DFT results

GGA-PBEsol run on Sr2CaO2I2 [C2/m] finished: average nearest-neighbor distance at the 2-coordinate Ca site = 2.188 angstrom